Simulation summary

orthorhombic RuNi2Si6 [Immm], (0 0 1) facet, 11.6 Å slab
functional: DFT-PBEsol
surface energy γ: 1.9 J m⁻²

AgHf2N3 [R-3m], (11-20) surface, 4.9 Å film
functional: PET-OMAD-S (machine-learned potential)
surface energy γ: 2.2 J m⁻²

trigonal B2AlAsSb2 [P3m1], (11-20) facet, 3.8 Å slab
functional: DFT-r2SCAN
remark: doubtful: it includes the strain energy of another functional's geometry
surface energy γ: 0.8 J m⁻²

tetragonal ZrVSi [P4/nmm], (1 0 0) facet, 11.1 Å slab
functional: PET-OMat-S (machine-learned potential)
surface energy γ: 2.4 J m⁻²

CdI2-type rhodium ditelluride, (10-10) facet, 6.8 Å slab
functional: DFT-PBE
remark: doubtful: it includes the strain energy of another functional's geometry
surface energy γ: 0.6 J m⁻²

hexagonal MoSiC2 [P6_3mc], (11-20) facet, 6.1 Å slab
functional: DFT (LDA)
surface energy γ: 2.2 J m⁻²

alpha-germanium(II) telluride [R3m], (11-20) facet, 12.5 Å slab
functional: MACE-MPA-0 (machine-learned potential)
surface energy γ: 0.3 J m⁻²

monoclinic InAlB2Sb4 [Cm], (0 1 0) facet, 6.1 Å slab
functional: DFT-PBEsol
surface energy γ: 0.3 J m⁻²

rhombohedral Li4CdP2 [R-3m], (11-20) facet, 6.6 Å slab
functional: DFT-PBE
surface energy γ: 0.5 J m⁻²

rhombohedral Hf3N2 [R3m], (11-20) facet, 6.4 Å slab
functional: SevenNet-0 (machine-learned potential)
surface energy γ: 1.5 J m⁻²

trigonal MgCdZnO3 [P3m1], (11-20) facet, 9.3 Å slab
functional: DFT-PBEsol
surface energy γ: 1.5 J m⁻²

hexagonal HfNbC2 [P-6m2], (11-20) facet, 4.8 Å slab
functional: DFT-PBEsol
surface energy γ: 3.6 J m⁻²